{"formula": "magnesium phosphide MgP₄", "sg": "P2₁/c", "case": "(100) surface, terminated by half a layer of Mg, with P beneath", "xc": "r²SCAN", "vertical relaxation of surface magnesium (negative towards the centre of the slab) [angstrom]": -0.98}
{"formula": "strontium indium niobium oxide Sr₂InNbO₆", "sg": "P2₁/c", "case": "(010) surface, O-terminated, with O beneath", "xc": "r²SCAN", "vertical relaxation of surface oxygen (negative towards the centre of the slab) [angstrom]": -0.10}
{"formula": "(110) intermetallic Na₂In surface", "sg": "C222₁", "case": "Na-terminated, with Na and Na beneath", "xc": "r²SCAN", "vertical relaxation of surface sodium (negative towards the centre of the slab) [angstrom]": -0.39}
{"formula": "(102̄) AgPO₃ surface", "sg": "P2₁/c", "case": "O-terminated, with O and AgO beneath", "xc": "r²SCAN", "vertical relaxation of surface oxygen (negative towards the centre of the slab) [angstrom]": -0.06}
{"formula": "Ti2PdC", "sg": "P63/mmc", "case": "(10-10) surface, ending in Pd (out of Ti2Pd) over 2 Ti (out of Ti2Pd) and 2 C", "xc": "r²SCAN", "vertical relaxation of surface palladium (negative towards the centre of the slab) [angstrom]": -0.31}
{"formula": "(112̄0) ZnAlSbTe surface", "sg": "R3m", "case": "ZnAlSbTe-terminated, with ZnAlSbTe beneath", "xc": "r2SCAN+rVV10", "vertical relaxation of surface zinc (negative towards the centre of the slab) [angstrom]": -0.55, "vertical relaxation of surface antimony (negative towards the centre of the slab) [angstrom]": 0.33, "vertical relaxation of surface aluminum (negative towards the centre of the slab) [angstrom]": -0.55, "vertical relaxation of surface tellurium (negative towards the centre of the slab) [angstrom]": 0.12}
{"formula": "tin vanadium sulfide SnV₄S₈", "sg": "F4̄3m", "case": "(100) surface, terminated by 2 S, with 2 S and 2 V beneath", "xc": "r²SCAN", "vertical relaxation of surface sulfur (negative towards the centre of the slab) [angstrom]": 0.03}
{"formula": "(100) GdMoO₄Cl surface", "sg": "C2/m", "case": "O-terminated, with Cl and Mo beneath", "xc": "r²SCAN", "vertical relaxation of surface oxygen (negative towards the centre of the slab) [angstrom]": -0.08}
{"formula": "strontium zirconium tantalum oxide Sr₂ZrTaO₆", "sg": "C2/m", "case": "(201̄) surface, terminated by half a layer of Zr, with 2 O beneath", "xc": "r²SCAN", "vertical relaxation of surface zirconium (negative towards the centre of the slab) [angstrom]": -0.58}
{"formula": "(100) L12 Ag₃In surface", "case": "terminated by half a layer of AgIn, with 2 Ag beneath", "xc": "r²SCAN", "vertical relaxation of surface silver (negative towards the centre of the slab) [angstrom]": -0.29, "vertical relaxation of surface indium (negative towards the centre of the slab) [angstrom]": -0.20}
{"formula": "cobalt indium sulfide Co₃In₂S₂", "sg": "R3̄m", "case": "(0001) surface, terminated by half a layer of In, with S beneath", "xc": "r²SCAN", "vertical relaxation of surface indium (negative towards the centre of the slab) [angstrom]": 0.04}
{"formula": "(100) cubic Laves phase UAl₂ surface", "case": "terminated by half a layer of U, with 2 Al beneath", "xc": "r²SCAN", "vertical relaxation of surface uranium (negative towards the centre of the slab) [angstrom]": -0.17}
{"formula": "HfTaN", "sg": "P4/nmm", "case": "(101) surface, ending in Hf over Ta", "xc": "r²SCAN", "vertical relaxation of surface hafnium (negative towards the centre of the slab) [angstrom]": -0.26}
{"formula": "(101̄1) Chevrel-phase YMo₆Se₈ surface", "case": "terminated by half a layer of Y, with Se beneath", "xc": "r²SCAN", "vertical relaxation of surface yttrium (negative towards the centre of the slab) [angstrom]": -1.80}
{"formula": "(111) intermetallic V₆MnGa surface", "sg": "Pm3̄", "case": "terminated by half a layer of Ga, with 3 V beneath", "xc": "r²SCAN", "vertical relaxation of surface gallium (negative towards the centre of the slab) [angstrom]": -0.01}
{"formula": "(110) rock-salt PrO surface", "case": "PrO-terminated, with PrO beneath", "xc": "r²SCAN", "vertical relaxation of surface praseodymium (negative towards the centre of the slab) [angstrom]": 0.08, "vertical relaxation of surface oxygen (negative towards the centre of the slab) [angstrom]": -0.22}
{"formula": "(301̄) NiTeF₂ surface", "sg": "P2/c", "case": "F-terminated, with NiTe beneath", "xc": "r2SCAN+rVV10", "vertical relaxation of surface fluorine (negative towards the centre of the slab) [angstrom]": 0.01}
{"formula": "indium chromium titanium fluoride In₂CrTiF₈", "sg": "P1̄", "case": "(010) surface, terminated by half a layer of In, with 2 F beneath", "xc": "r2SCAN+U+rVV10", "vertical relaxation of surface indium (negative towards the centre of the slab) [angstrom]": -0.33}
{"formula": "Ag2ZnSiS4", "sg": "Pc", "case": "(010) surface, ending in S over AgZnS", "xc": "r²SCAN", "vertical relaxation of surface sulfur (negative towards the centre of the slab) [angstrom]": 0.18}
{"formula": "(201̄) Y₂Cr₂Si₂C surface", "sg": "C2/m", "case": "terminated by half a layer of C, with Y beneath", "xc": "r²SCAN", "vertical relaxation of surface carbon (negative towards the centre of the slab) [angstrom]": -0.43}
{"formula": "(110) Cu3Au-type TiZn₃ surface", "case": "terminated by half a layer of Zn, with TiZn beneath", "xc": "r²SCAN", "vertical relaxation of surface zinc (negative towards the centre of the slab) [angstrom]": -0.11}
{"formula": "yttrium molybdenum oxide Y₆MoO₁₂", "sg": "R3̄", "case": "(112̄0) surface, Y-terminated, with O beneath", "xc": "r²SCAN", "vertical relaxation of surface yttrium (negative towards the centre of the slab) [angstrom]": -0.23}
{"formula": "Fe4O(PO4)2", "sg": "P21/c", "case": "(001) surface, ending in O over half a plane of Fe2O6 and FeP", "xc": "r2SCAN+U", "vertical relaxation of surface oxygen (negative towards the centre of the slab) [angstrom]": 0.00}
{"formula": "(101̄1) intermetallic CaPd₅ surface", "sg": "P6/mmm", "case": "terminated by half a layer of Pd, with Pd and CaPd₂ beneath", "xc": "r²SCAN", "vertical relaxation of surface palladium (negative towards the centre of the slab) [angstrom]": -0.03}
{"formula": "nickel rhodium telluride Ni₂RhTe₆", "sg": "P3̄1m", "case": "(101̄2) surface, terminated by half a layer of Te, with Ni, 2 Te and Rh beneath", "xc": "r2SCAN+rVV10", "vertical relaxation of surface tellurium (negative towards the centre of the slab) [angstrom]": -0.28}
{"formula": "calcium bismuth oxide CaBi₂O₅", "sg": "Cmcm", "case": "(023) surface, O-terminated, with O and O beneath", "xc": "r²SCAN", "vertical relaxation of surface oxygen (negative towards the centre of the slab) [angstrom]": -0.07}
{"formula": "BaZnMnF6", "sg": "P312", "case": "(11-20) surface, ending in F over F and F", "xc": "r2SCAN+U", "vertical relaxation of surface fluorine (negative towards the centre of the slab) [angstrom]": -0.30}
{"formula": "AsOF", "sg": "Cc", "case": "(010) surface, ending in AsF over O", "xc": "r2SCAN+rVV10", "vertical relaxation of surface arsenic (negative towards the centre of the slab) [angstrom]": 0.02, "vertical relaxation of surface fluorine (negative towards the centre of the slab) [angstrom]": 0.05}
{"formula": "(001) Rb₂AgAsS₄ surface", "sg": "P1̄", "case": "Ag-terminated, with 2 S beneath", "xc": "r2SCAN+rVV10", "vertical relaxation of surface silver (negative towards the centre of the slab) [angstrom]": -0.93}
{"formula": "palladium germanide Pd₅Ge", "sg": "C2/m", "case": "(110) surface, Pd-terminated, with Pd and Ge beneath", "xc": "r²SCAN", "vertical relaxation of surface palladium (negative towards the centre of the slab) [angstrom]": -0.17}
{"formula": "(001) Y₂GeO₅ surface", "sg": "C2/c", "case": "Y-terminated, with O beneath", "xc": "r²SCAN", "vertical relaxation of surface yttrium (negative towards the centre of the slab) [angstrom]": -0.43}
{"formula": "Nd2HgO4", "sg": "C2/m", "case": "(311) surface, ending in 0.5 O (out of NdO) over half a plane of Hg, O, NdO0.5 (out of NdO) and NdO", "xc": "r²SCAN", "vertical relaxation of surface oxygen (negative towards the centre of the slab) [angstrom]": -0.14}